| crystal | symmetry | theory | remark | energy relative to the composition-weighted average of Cs2PbSnBr6 and Cs2PbSnI6 in their P4/mmm forms [meV atom⁻¹] |
|---|---|---|---|---|
| orthorhombic Cs2PbSnI4Br2 | Pmmm | r2SCAN meta-GGA | doubtful: it includes the strain energy of another functional's geometry | 16.80 |